{"compound": "tetragonal Pd4CuAg3", "space_group": "No. 139", "method": "DFT (r2SCAN)", "V/N [Å3/atom]": 15.3}
{"compound": "monoclinic Rb5OsO6", "space_group": "No. 12", "method": "DFT (r2SCAN)", "E_coh with spin-orbit coupling [eV/atom]": 3.86}
{"compound": "Gd2W3O12", "space_group": "C2/c", "method": "DFT (r2SCAN)", "avg. Bader vol. (Gd) [Å³]": 14.2, "avg. Bader vol. (W) [Å³]": 10.0, "avg. Bader vol. (O) [Å³]": 14.6}
{"compound": "orthorhombic Tl2NiCl3F", "space_group": "No. 71", "method": "hybrid DFT (HSE06)", "theoretical Eg^dir [eV]": 3.39, "theoretical band gap with SOC [eV]": 3.36}
{"compound": "hexagonal La2GaAl2Si", "space_group": "No. 187", "method": "DFT (r2SCAN)", "absorption cross section per unit volume of a small sphere in water from 400 to 700 nm [μm²/μm³]": 15, "absorption cross section per unit volume of a small sphere in water from 700 to 1350 nm [μm²/μm³]": 4.6}
{"compound": "KRhCdH6", "space_group": "P312", "method": "DFT (r2SCAN)", "mean atoms-in-molecules (AIM) charge on K [e]": 0.85, "mean atoms-in-molecules (AIM) charge on Rh [e]": 0.19, "mean atoms-in-molecules (AIM) charge on Cd [e]": 0.87, "mean atoms-in-molecules (AIM) charge on H [e]": -0.32}
{"compound": "tetragonal La5AuZn4", "space_group": "No. 123", "method": "DFT (r2SCAN)", "modulus of rigidity (G) [GPa]": 25.5, "Young's modulus E [GPa]": 66.0, "Poisson's ratio (μ)": 0.29, "calculated density [g cm⁻³]": 7.22, "K [GPa]": 53.1, "universal anisotropy index A^U": 0.41}
{"compound": "tetragonal Nb6WRh", "space_group": "No. 139", "method": "DFT (r2SCAN)", "hyperbolic spectral bandwidth Δ(ħω) [eV]": 0.00, "mean imaginary dielectric constant ε₂ due to interband transitions at wavelengths of 800 to 2500 nm": 65}
{"compound": "hexagonal ordered Hf0.5Ti0.5Sb0.5As0.5", "space_group": "No. 186", "method": "DFT (r2SCAN)", "shortest Ti–As distance [Å]": 2.56, "shortest Hf–As distance [Å]": 2.65, "shortest Ti–Sb distance [Å]": 2.83}
{"compound": "monoclinic Pd6CuTe", "space_group": "No. 12", "method": "DFT (r2SCAN)", "shortest Pd–Cu distance [Å]": 2.66, "first-neighbor distance r(Pd–Pd) [Å]": 2.66, "shortest Pd–Te distance [Å]": 2.71}
{"compound": "tetragonal Zr5AuIn4", "space_group": "No. 123", "method": "DFT (r2SCAN)", "per-atom electron population of the occupied Zr(4d) states": 3.1, "centre of gravity of the occupied Zr 4d states with respect to the Fermi energy [eV]": -1.69, "per-atom electron population of the occupied Au(5d) states": 9.5, "centre of gravity of the occupied Au 5d states with respect to the Fermi energy [eV]": -5.22, "per-atom electron population of the occupied In(5s) states": 1.1, "centre of gravity of the occupied In 5s states with respect to the Fermi energy [eV]": -6.18}
{"compound": "C15H16AlN3O", "space_group": "P-1", "method": "r2SCAN+rVV10", "V/N [Å3/atom]": 9.1}
{"compound": "trigonal KSnIO6", "space_group": "No. 149", "method": "DFT (r2SCAN)", "n-type DOS effective mass [m_e]": 0.61, "300 K effective density of conduction-band states NC [cm⁻³]": 1.2e+19, "energy offset of the second conduction band from the first [eV]": 3.01, "hole mass [m_e]": 16, "m*_DOS,h [m_e]": 20, "effective valence band density of states (300 K) [cm⁻³]": 2.3e+21}
{"compound": "triclinic Y2Te5O13", "space_group": "No. 2", "method": "r2SCAN+rVV10", "bulk elastic modulus [GPa]": 47}
{"compound": "hexagonal Ca2Pt3Si", "space_group": "No. 194", "method": "DFT (r2SCAN)", "theoretical band gap with SOC [eV]": 0.00}
{"compound": "cubic TiFeCuSn", "space_group": "No. 216", "method": "DFT (r2SCAN)", "real dielectric function ε1(633 nm)": 8.2, "imaginary permittivity ε″ at 633 nm": 15}
{"compound": "tetragonal MoMnRh2", "space_group": "No. 139", "method": "DFT (r2SCAN)", "reflectance at 450 nm [%]": 64, "reflectance at 550 nm [%]": 62, "reflectance at 633 nm [%]": 63, "reflectance at 650 nm [%]": 62}
{"compound": "tetragonal VFe2Pd9", "space_group": "No. 123", "method": "DFT (r2SCAN)", "remark": "metallic, and in good metals electrons carry most of the heat", "B/G": 2.46, "P-wave velocity VP [km/s]": 5.19, "vt [km/s]": 2.66, "average sound velocity [km/s]": 2.98, "Debye temperature θD [K]": 365, "minimum lattice thermal conductivity [W/m-K]": 0.99}
{"compound": "orthorhombic ordered BaGa2.5Al1.5", "space_group": "No. 72", "method": "DFT (r2SCAN)", "reflectance at 450 nm [%]": 63, "reflectance at 550 nm [%]": 59, "reflectance at 633 nm [%]": 57, "reflectance at 650 nm [%]": 57}
{"compound": "tetragonal Sr2AuGa3Ge4", "space_group": "No. 115", "method": "DFT (r2SCAN)", "strontium electric field gradient (Vzz) [×10²¹ V/m²]": 1.12, "EFG asymmetry parameter η at the Sr site": 0.57, "unsigned quadrupole coupling constant (QCC) of Sr [MHz]": 8.24, "frequency of the uppermost Sr NQR line [MHz]": 1.34}
{"compound": "hexagonal K2BO3", "space_group": "No. 194", "method": "r2SCAN shifted to the HSE06 gap", "ordinary index no at 589 nm (E ⊥ c)": 3.00, "refractive index for 589 nm light polarised parallel to the c-axis": 1.49}
{"compound": "NaAuI2", "space_group": "R-3m", "method": "r2SCAN+rVV10", "shortest Au–I distance [Å]": 2.55, "shortest Na–I distance [Å]": 3.15}
{"compound": "Ba3Tm2OsO9", "space_group": "P-3m1", "method": "DFT (r2SCAN)", "Os spin moment magnitude (with SOC, without 4f moments) [μB]": 0.84, "total spin moment without the 4f contribution (with SOC) [μB per formula unit]": 1.89}
{"compound": "orthorhombic Y3Pd5Ga6", "space_group": "No. 59", "method": "DFT (r2SCAN)", "formation energy [eV/atom]": -0.85}
{"compound": "triclinic C17H23Cl2N3O2Zn", "space_group": "No. 1", "method": "r2SCAN+rVV10", "zinc electric field gradient (Vzz) [×10²¹ V/m²]": 3.46, "EFG asymmetry parameter η at the Zn site": 0.49, "unsigned quadrupole coupling constant (QCC) of Zn [MHz]": 10.2, "frequency of the uppermost Zn NQR line [MHz]": 2.94}
{"compound": "tetragonal NbMnPd14", "space_group": "No. 123", "method": "DFT (r2SCAN)", "shortest Nb–Pd distance [Å]": 2.73, "first-neighbor distance r(Pd–Pd) [Å]": 2.73, "shortest Mn–Pd distance [Å]": 2.74}
{"compound": "Pd4Cu2Ag", "space_group": "R-3m", "method": "DFT (r2SCAN)", "modulus of rigidity (G) [GPa]": 51.0, "Young's modulus E [GPa]": 138, "Poisson's ratio (μ)": 0.36, "calculated density [g cm⁻³]": 10.9, "K [GPa]": 163, "universal anisotropy index A^U": 0.25}
{"compound": "monoclinic GaCl3", "space_group": "No. 12", "method": "r2SCAN+rVV10", "effective electron mass in the b direction [m_e]": 0.60, "me* (2° from c*) [m_e]": 0.66, "effective mass mn* for electrons 2° away from the a axis [m_e]": 0.70}
{"compound": "cubic La6Mg23Ir", "space_group": "No. 225", "method": "DFT (r2SCAN)", "g(EF) [per eV per atom]": 0.86}
{"compound": "tetragonal Y2PdAg", "space_group": "No. 123", "method": "DFT (r2SCAN)", "maximum ρλ over the transport axes [×10⁻¹⁶ Ω m²]": 9.99}
{"compound": "orthorhombic PdCuAu", "space_group": "No. 63", "method": "DFT (r2SCAN)", "unscreened Drude ħω_p [eV]": 6.54, "unscreened plasma energy (minimum over polarisation directions) [eV]": 6.16, "plasmonic quality factor −ε1/ε2 at 633 nm": 0.45, "opaque-surface solar absorptance α_sol [%]": 34, "luminous transmittance T_lum for a 10 nm thin film [%]": 27, "hyperbolic spectral bandwidth Δ(ħω) [eV]": 0.00}
{"compound": "hexagonal ordered Cs0.5Rb2Na0.5Bi", "space_group": "No. 187", "method": "r2SCAN+rVV10", "interband ε2 at 0.5 eV": 0.62, "interband ε2 at 0.75 eV": 2.0, "interband ε2 at 1 eV": 3.1, "interband ε2 at 1.25 eV": 4.0, "interband ε2 at 1.5 eV": 3.9, "interband ε2 at 2 eV": 7.4}